Calculated properties

We ran optB88-vdW on tetragonal titanium tungsten germanide (TiWGe) in I4mm and found that its θD from elastic constants is 391.7 K.